With LC-ωPBE, we obtain for AgAl2AsSe2 [I-4m2] a calculated minimum direct energy gap of 6.751 eV.

Calculations on molybdenum(VI) sulfide [P6_3] with LC-ωPBE yield a calculated minimum direct energy gap of 5.808 eV.